Simulation summary

B3LYP-D4/C-PCM with 12 explicit outer waters run on [Co(C₄H₅O₆)(H₂O)₄]⁺ in aqueous solution, octahedral, quartet, ligand bound by 1 alcohol OH and 1 carboxyl O, protonated at alcohol O, carboxyl O and coordinated alcohol O; ligand, in any protonation state: L-tartrate finished: mean bond length from Co to the ligand's carboxyl O = 2.114 Å, mean bond length from Co to the ligand's alcohol OH = 2.117 Å, mean bond length from Co to water = 2.126 Å, number of hydrogen bonds donated to the outer waters = 8, number of hydrogen bonds accepted from the outer waters = 4
B3LYP-D4/C-PCM with 12 explicit outer waters run on [Co(C₃H₆NO₂)(H₂O)₄]⁺ in aqueous solution, octahedral, quartet, ligand bound by 1 amine N and 1 carboxyl O; ligand, in any protonation state: L-alaninate finished: mean bond length from Co to the ligand's carboxyl O = 2.087 Å, mean bond length from Co to the ligand's amine N = 2.122 Å, mean bond length from Co to water = 2.165 Å, number of hydrogen bonds donated to the outer waters = 9, number of hydrogen bonds accepted from the outer waters = 5
B3LYP-D4/C-PCM with 12 explicit outer waters run on aqueous [Co(C2H3O2)(H2O)5]²⁺, octahedral, singlet, ligand bound by 1 carboxyl O; ligand, in any protonation state: acetate finished: mean bond length from Co to the ligand's carboxyl O = 1.899 Å, mean bond length from Co to water = 1.926 Å, number of hydrogen bonds donated to the outer waters = 9, number of hydrogen bonds accepted from the outer waters = 2